Calculated properties

r2SCAN gives ZrV2S4 (Cm) a volume of 18 Å³/atom.